With r²SCAN shifted to the HSE06 gap, we obtain for Bi2ZnO6 (space group P-31m) a n_o(589 nm) of 2.57 and a refractive index n_c at 589 nm of 2.22. With r²SCAN+rVV10 shifted to the HSE06 gap, we obtain for Na3Ba2PaS6 (space group C2/m) a refractive index n for 589 nm light polarised normal to (001) of 2.18, a RI at 589 nm (along b) of 2.25 and a refractive index at 589 nm for light polarized along a of 2.26.